First-principles data

- Q³ α-cristobalite SiO$_2$(101) surface (4.9 SiOH nm⁻²), band of the C-O stretch of CO bonded to Ru (the lower in wavenumber of 2 such; one mode per cell) at the reacting site after the step O-H* + RuCpEt(CO)2 → O-Ru(C5H5)(CO)2* + C2H6, 1.6 nm² cell: DFT-PBEsol (remark: not checked against measurements; the product may have lower forms) per-cell infrared absorption intensity for light polarized normal to the surface 40 km/mol